formula, case, method, remark, result
AlI2 adsorbed on Al/Cu-terminated η2-CuAl(001) (axes b < c < a), -, optB88-vdW//rev-vdW-DF2, "the same calculation in rev-vdW-DF2 missed its lab check; some starts fell apart, so it may be short-lived", "ΔEf (vs. Al(s), HI(g), H2(g)) -3.62 eV"
"adsorbed SiHI2 on tetragonal WSi2(112) (Si termination, 6.4 Br/nm² preadsorbed)", A = 1.24 nm², RPBE//rev-vdW-DF2, "the same calculation in rev-vdW-DF2 missed its lab check on clean surfaces; the surface itself rearranges; the layer rearranges into a higher form than its reference, and a lower one may exist; the layer has a lower arrangement that the search missed", "formation energy E_f with respect to gaseous HI, SiH4 and H2 0.14 eV"
near-interface oxygen vacancy at SiO2/4H-SiC(1-100), "0.4 Å into the amorphous SiO2 from interface 1, at a site bonded to 2 Si, Fermi level at the VBM of 4H-SiC, against O2 molecules", HISS, one site in one model; its rebonding leaves an atom further out short of a bond; involves a charge that breaks a bond of the interface's own; not checked against measurements, formation energy (q = -1) 8.65 eV; formation energy (q = -2) 12.40 eV
atomic H adsorbed on Al/Rh-terminated RhAl(110) precovered with 5.9 AlCl per nm², 1.01 nm² cell, rev-vdW-DF2, this method missed its lab check on clean surfaces, formation energy relative to H2(g) -0.01 eV; adsorption energy difference from the bare surface (positive if weaker) 0.49 eV
an O vacancy near the interface of HfSiO4 on Si(001), "2.9 Å into the amorphous HfSiO4 from interface 2, the lower (001) face of Si against HfSiO4, at a site bonded to 3 Hf, Fermi level at the VBM of Si, against O2 molecules", HSE06, one site in one model; includes a wider rearrangement of the stack; not converged with the cell's size; a lower structure may be missing; not checked against measurements, formation energy (q = +2) 3.87 eV
cyclo[CCHCHCHCH] adsorbed on Al-terminated γ-TiAl(110) precovered with 15.3 Al per nm², A = 1.37 nm², RPBE//rev-vdW-DF2, the same calculation in rev-vdW-DF2 missed its lab check on clean surfaces, formation energy relative to CH4(g) and H2(g) 6.54 eV; adsorption energy difference from the bare surface (positive if weaker) -0.92 eV
adsorbed CH2CH2I on Mo(110) with preadsorbed O at 10.7 atoms/nm², A = 1.12 nm², r2SCAN+rVV10//rev-vdW-DF2, "the same calculation in rev-vdW-DF2 missed its lab check on clean surfaces; the layer rearranges into a higher form than its reference, and a lower one may exist; the layer has a lower arrangement that the search missed", "formation energy E_f with respect to gaseous CH4, HI and H2 0.89 eV"
a-InGaZnO (In:Ga:Zn = 2:1:3) with one O atom replaced by F, "O site originally coordinated by two Zn (1.88, 1.92 Å) and one In (2.04 Å), Fermi level at the CBM, referenced to ½F2 and ½O2", HSE06 (relaxed in HSE06), a learned potential made the glass; not checked against measurements; one site in one model; includes a lasting rearrangement of the glass, "defect formation energy, q = +1 -1.14 eV"
O vacancy in the vicinity of the a-HfO2/a-La2O3 interface, "a-La2O3, 2.3 Å from interface 1, 4-La-bonded site, EF at a-La2O3 VBM, chemical potential from the O2 molecule", HSE06, one site in one model; not converged with the cell's size; not checked against measurements, formation energy (q = -2) 14.47 eV
OH(ads) on Ir(111) with an initial acetylacetonate coverage of 3.1 per nm², "1.61 nm² cell, acac: acetylacetonate", r2SCAN+rVV10//rev-vdW-DF2, the same calculation in rev-vdW-DF2 missed its lab check on clean surfaces; the layer rearranges into a lower form than its reference; an adsorbed state may be short-lived; the layer has a lower arrangement that the search missed; the search may have missed a lower arrangement of the layer, formation energy relative to H2O(g) and H2(g) 0.10 eV
cyclic adsorbate cyclo[C(CHCH2)CH(O)CHCHCH] on a Rh(100) slab, -, r2SCAN+rVV10//rev-vdW-DF2, the same calculation in rev-vdW-DF2 missed its lab check, "formation energy E_f with respect to gaseous CH4, H2O and H2 6.35 eV"
CH2OH adsorbed on Ru(0001) precovered with 1.3 cod per nm², "1.59 nm² cell, cod: 1,5-cyclooctadiene", optB88-vdW//rev-vdW-DF2, the same calculation in rev-vdW-DF2 missed its lab check on clean surfaces, "formation energy E_f with respect to gaseous CH4, H2O and H2 1.00 eV"
hydrogen interstitial near the h-BN–1L WSe2 interface, "3.3 Å into the h-BN from interface 2, bonded to 1 N at charge +1, bonded to 2 B at charge -1, Fermi level at the VBM of monolayer WSe2, against H2 molecules", HISS, one site in one model; includes a wider rearrangement of the stack; not converged with the cell's size; not checked against measurements, formation energy (q = +1) 0.41 eV; formation energy (q = 0) 2.88 eV; formation energy (q = -1) 3.69 eV
"one H₂O added to a-In-Zn-O (In:Zn = 2:1), either as a molecule or as 2 OH", "at a site beside a void where it rests at charge 0 as two hydroxyls, with O bonded to In at 2.26 Å, In at 2.27 Å, In at 2.31 Å, and O bonded to Zn at 1.99 Å, In at 2.18 Å, Zn at 2.25 Å, Fermi level at the conduction band minimum, against water vapour", DD-PBE0, "a learned potential made the glass; not checked against measurements, and a related check on crystals missed; without dispersion; one site in one model", "defect formation energy, q = 0 -1.63 eV"
SiH3 adsorbed on I-precovered (5.9 nm⁻²) Si-terminated Mo3Si(110), A = 1.35 nm², RPBE//rev-vdW-DF2, the same calculation in rev-vdW-DF2 missed its lab check on clean surfaces; an adsorbed state may be short-lived, formation energy relative to SiH4(g) and H2(g) 0.97 eV; adsorption energy difference from the bare surface (positive if weaker) 1.64 eV
N replacing O near the interface of an amorphous SiO2 layer on amorphous InGaZnO4, "1.3 Å into the amorphous InGaZnO4 from interface 1, at a site bonded to 1 Ga + 2 In, Fermi level at the VBM of amorphous InGaZnO4, against N2 molecules and O2 molecules", HISS, one site in one model; includes a wider rearrangement of the stack; an unsure charge correction; not checked against measurements, formation energy (q = +4) -5.07 eV
SiCl adsorbed on N-precovered (3.9 nm⁻²) Si-terminated NbSi2(10-12), A = 1.53 nm², rev-vdW-DF2, this method missed its lab check on clean surfaces; the surface itself rearranges; the layer has a lower arrangement that the search missed; the search may have missed a lower arrangement of the layer, "formation energy E_f with respect to gaseous SiH4, HCl and H2 -1.45 eV; adsorption energy difference from the bare surface (positive if weaker) 0.22 eV"
CH3CH(CH3)NCCH3* on Al-terminated Ni2Al3(10-11), -, r2SCAN+rVV10//rev-vdW-DF2, the same calculation in rev-vdW-DF2 missed its lab check, "formation energy E_f with respect to gaseous CH4, NH3 and H2 3.21 eV"
atomic H adsorbate on the Si termination of NiSi2(111) after preadsorption of PF3 to a surface density of 1.7 per nm², A = 1.15 nm², r2SCAN+rVV10//rev-vdW-DF2, the same calculation in rev-vdW-DF2 missed its lab check on clean surfaces; an adsorbed state may be short-lived, formation energy relative to H2(g) -0.45 eV; adsorption energy difference from the bare surface (positive if weaker) -0.03 eV
substitutional Ga on the As site near the interface of Al2O3 on cation-terminated In0.5Ga0.5As(001), "4.7 Å into the In0.5Ga0.5As from interface 2, the lower cation-terminated (001) face of In0.5Ga0.5As against Al2O3, at a site bonded to 2 Ga + 2 In, Fermi level at the VBM of In0.5Ga0.5As, against α-Ga and grey As", HSE06, one site in one model; not converged with the cell's size; a hybrid's energy for a metal is a doubtful reference; not checked against measurements, formation energy (q = +2) 2.47 eV; formation energy (q = 0) 2.21 eV
Al(CH3CH(CH2)CH3)(MeCp) adsorbed on Al-terminated D023-ZrAl3(110), -, RPBE//rev-vdW-DF2, "the same calculation in rev-vdW-DF2 missed its lab check; some starts fell apart, so it may be short-lived", "ΔEf (vs. Al(s), CH4(g), H2(g)) 10.22 eV"
AlH2(N(CH3)3) adsorbed on Al/Cu-terminated θ-CuAl2(101), -, r2SCAN+rVV10//rev-vdW-DF2, the same calculation in rev-vdW-DF2 missed its lab check, "reaction energy to form it from solid aluminum and gaseous CH4, NH3 and H2 1.52 eV"
"O monovacancy near the interface of HfO2-capped, Ga-terminated GaAs(001)", "2.3 Å into the amorphous HfO2 from interface 2, the lower cation-terminated (001) face of GaAs against HfO2, at a site bonded to 3 Hf, Fermi level at the VBM of GaAs, against O2 molecules", HISS, one site in one model; not checked against measurements, formation energy (q = 0) 7.14 eV
O interstitial near where Al2SiO5 meets the (0001) face of GaN, "5.4 Å into the GaN from interface 2, the N face, (000-1), of GaN against Al2SiO5, bonded to 4 Ga at charge +2, bonded to 3 Ga at charge -2, Fermi level at the VBM of GaN, against O2 molecules", r²SCAN, one site in one model; not checked against measurements, formation energy (q = 0) 1.69 eV; formation energy (q = -1) 4.44 eV; formation energy (q = -2) 6.08 eV